DFT results

When the aqueous cleavage of the Zr-O bond of Zr(OSiH3)2(OH)-OSiH3 (a cluster model of a silicate of Zr) by F⁻ (3 further explicit waters, etchant at 1 mol/L, a path on which the metal first binds the new group) is calculated with r2SCAN-D4/SMD//B3LYP-D4 (remark: this method missed its lab check; the metal has fewer neighbors than in many solids, so may react far more easily than its film; the metal may hold too few waters; ωB97M-V's barriers on metals are below measured ones; forms with a further bridge, which can be much lower, were left out), the largest free energy barrier at 25 °C measured from the reactants or any preceding minimum is 51.3 kJ/mol and the log10 of the Eyring rate constant per bond (s⁻¹) at 25 °C and 1 M etchant is 3.8.

We ran r2SCAN-D4/SMD//B3LYP-D4 on Hf-N bond breaking at the oxidized surface of hafnium nitride (modeled by the cluster HfF3-NHHf(OH)3) by an aqueous F⁻ etchant (3 further explicit waters, etchant at 1 mol/L, a path on which the metal first binds the new group) (remark: this method missed its lab check; the metal has fewer neighbors than in many solids, so may react far more easily than its film; the metal may hold too few waters; ωB97M-V's barriers on metals are below measured ones; forms with a further bridge, which can be much lower, were left out) and found that its largest free energy barrier at 25 °C measured from the reactants or any preceding minimum is 87.6 kJ/mol and its log10 of the Eyring rate constant per bond (s⁻¹) at 25 °C and 1 M etchant is -2.5.

We ran ωB97M-V/C-PCM//B3LYP-D4 on the aqueous cleavage of the Si-O bond of SiF3-OSiH3 (a cluster model of SiO2) by OH⁻ (4 further explicit waters, etchant at 1 mol/L, associative path) (remark: this method missed its lab check) and found that its largest free energy barrier at 25 °C measured from the reactants or any preceding minimum is 66.4 kJ/mol and its log10 of the Eyring rate constant per bond (s⁻¹) at 25 °C and 1 M etchant is 1.2.

We ran r2SCAN-D4/SMD//B3LYP-D4 on the aqueous oxidation of the Si-H bond of Si(OH)3-H by peracetic acid with HF (3 further explicit waters, etchant at 1 mol/L, its parts already together, an alternative to the lowest path found, multistep oxidation) (remark: this method missed its lab check) and found that its largest free energy barrier at 25 °C measured from the reactants or any preceding minimum is 53.4 kJ/mol.

We ran PBE0-D3(BJ)/SMD//B3LYP-D4 on the aqueous oxidation of the Si-Ge bond of SiH3-GeH3 (a cluster model of SiGe) by H2SO5 (3 further explicit waters, etchant at 1 mol/L, its parts already together, one-step oxidation) (remark: this method missed its lab check; ωB97M-V's barriers for Ge and SiGe are far above those from measured etch rates) and found that its largest free energy barrier at 25 °C measured from the reactants or any preceding minimum is 117.3 kJ/mol and its lg(k/s⁻¹) per bond from Eyring theory at 25 °C and c(preassociated etchant) = 1 mol/L is -7.8.

We ran r2SCAN-D4/SMD//B3LYP-D4 on H3PO4-induced splitting of Si(OH)2F-OSiH3 (SiO2 model cluster) at its Si–O bond under aqueous conditions (no further explicit waters, etchant at 1 mol/L, associative path) (remark: this method missed its lab check) and found that its largest free energy barrier at 25 °C measured from the reactants or any preceding minimum is 54.4 kJ/mol and its log10 of the Eyring rate constant per bond (s⁻¹) at 25 °C and 1 M etchant is 3.3.

We ran ωB97M-V/SMD//B3LYP-D4 on the aqueous etch step in which H2O cleaves the Ge-Ge bond of Ge(GeH3)3-GeH3 (cluster model of Ge) with assistance from NH3 (3 further explicit waters, etchant at 1 mol/L, direct path with no adduct) (remark: this method missed its lab check; ωB97M-V's barriers for Ge and SiGe are far above those from measured etch rates) and found that its largest free energy barrier at 25 °C measured from the reactants or any preceding minimum is 152.9 kJ/mol, its log10 of the Eyring rate constant per bond (s⁻¹) at 25 °C and 1 M etchant is -14.0 and its log10 of the dilute-limit bimolecular TST rate constant per bond in M⁻¹ s⁻¹ at 25 °C is -14.0.

When the aqueous cleavage of the Si-B bond of SiH2(OH)-BH3⁻ (a cluster model of boron-doped silicon) by water (helped by H3PO4) (3 further explicit waters, etchant at 1 mol/L, direct path with no adduct) is calculated with r2SCAN-D4/SMD//B3LYP-D4 (remark: this method missed its lab check), the largest free energy barrier at 25 °C measured from the reactants or any preceding minimum is 59.8 kJ/mol and the log10 of the Eyring rate constant per bond (s⁻¹) at 25 °C and 1 M etchant is 2.3.

We ran ωB97M-V/C-PCM//B3LYP-D4 on neutral Ga–O bond hydrolysis in GaCl2(H2O)–OGa(OH)2(H2O) (Ga2O3 cluster model) in water (3 further explicit waters, in pure water, hydrolysis) (remark: this method missed its lab check; the metal has fewer neighbors than in many solids, so may react far more easily than its film; the metal may hold too few waters; ωB97M-V's barriers on metals are below measured ones; forms with a further bridge, which can be much lower, were left out) and found that its largest free energy barrier at 25 °C measured from the reactants or any preceding minimum is 24.1 kJ/mol and its lg(k/s⁻¹) per bond from Eyring theory in pure H2O at 25 °C is 8.6.

We ran r2SCAN-D4/SMD//B3LYP-D4 on cleavage of the scandium-nitrogen (Sc-N) bond of the ScN model cluster ScCl2(H2O)-NHSc(OH)2(H2O) by H2O2 in water, the O-O bond of H2O2 remaining whole (3 further explicit waters, etchant at 1 mol/L, a path on which the metal first binds the new group) (remark: this method missed its lab check; rough, as its top isn't a saddle; the metal has fewer neighbors than in many solids, so may react far more easily than its film; the metal may hold too few waters; ωB97M-V's barriers on metals are below measured ones; forms with a further bridge, which can be much lower, were left out) and found that its largest free energy barrier at 25 °C measured from the reactants or any preceding minimum is 53.3 kJ/mol and its log10 of the Eyring rate constant per bond (s⁻¹) at 25 °C and 1 M etchant is 3.5.

When the aqueous oxidation of the Ge-Si bond of Ge(SiH3)3-SiH3 (a cluster model of SiGe) by H2O2 with HF (3 further explicit waters, etchant at 1 mol/L, its parts already together, an alternative to the lowest path found, one-step oxidation) is calculated with r2SCAN-D4/SMD//B3LYP-D4 (remark: this method missed its lab check; ωB97M-V's barriers for Ge and SiGe are far above those from measured etch rates), the largest free energy barrier at 25 °C measured from the reactants or any preceding minimum is 79.2 kJ/mol.

When the Si–O bond-breaking reaction with two HF in aqueous etching of SiO2, modeled by the Si(OSiH3)(OH)F-OSiH3 cluster (3 further explicit waters, etchant at 1 mol/L, its parts already together, an alternative to the lowest path found, associative path) is calculated with r2SCAN-D4/SMD//B3LYP-D4 (remark: this method missed its lab check), the largest free energy barrier at 25 °C measured from the reactants or any preceding minimum is 43.3 kJ/mol.

We ran ωB97M-V/C-PCM//B3LYP-D4 on the scission of the Si–O bond of Si(CH2NH2)(OH)2-OSiH3, a cluster model of a low-κ film or a silane monolayer, by HF together with H3O⁺ in water (3 further explicit waters, etchant at 1 mol/L, its parts already together, associative path) (remark: this method missed its lab check) and found that its largest free energy barrier at 25 °C measured from the reactants or any preceding minimum is 30.8 kJ/mol and its lg(k/s⁻¹) per bond from Eyring theory at 25 °C and c(preassociated etchant) = 1 mol/L is 7.4.

When Si-N bond scission by aqueous H3PO4 in Si(NH2)3-NH2 (a model cluster for Si3N4) (4 further explicit waters, etchant at 1 mol/L, associative path) is calculated with PBE0-D3(BJ)/SMD//B3LYP-D4 (remark: this method missed its lab check; ωB97M-V's Si-N barriers are far below those from measured etch rates), the largest free energy barrier at 25 °C measured from the reactants or any preceding minimum is 52.6 kJ/mol and the log10 of the Eyring rate constant per bond (s⁻¹) at 25 °C and 1 M etchant is 3.6.

When aqueous H2O2 + NH3 oxidation of the Ge–H bond of GeH3-H (3 further explicit waters, etchant at 1 mol/L, its parts already together, one-step oxidation) is calculated with LC-ωPBE-D3(BJ)/SMD//B3LYP-D4 (remark: this method missed its lab check; B3LYP-D4 and ωB97M-V disagree, so the saddle may be misplaced; ωB97M-V's barriers for Ge and SiGe are far above those from measured etch rates), the largest free energy barrier at 25 °C measured from the reactants or any preceding minimum is 186.3 kJ/mol and the lg(k/s⁻¹) per bond from Eyring theory at 25 °C and c(preassociated etchant) = 1 mol/L is -19.8.

When the aqueous cleavage of the Si-N bond of Si(NH2)(OH)2-NH2 (a cluster model of silicon nitride) by H3PO4 with H3O⁺ (3 further explicit waters, etchant at 1 mol/L, its parts already together, associative path) is calculated with LC-ωPBE-D3(BJ)/SMD//B3LYP-D4 (remark: this method missed its lab check; ωB97M-V's Si-N barriers are far below those from measured etch rates), the largest free energy barrier at 25 °C measured from the reactants or any preceding minimum is 37.1 kJ/mol and the lg(k/s⁻¹) per bond from Eyring theory at 25 °C and c(preassociated etchant) = 1 mol/L is 6.3.